{"compound": "Mg at the Σ5 [001] symmetric tilt grain boundary with (310) boundary plane in fcc Cu", "system": "substituting for Cu, 1.24 solute atoms per nm²", "method": "r2SCAN meta-GGA", "minimum Mg-Cu distance [Å]": 2.68, "Bader partial charge on the Mg solute [e]": 1.60, "additional expansion perpendicular to the boundary plane vs. the clean boundary [Å]": 0.05}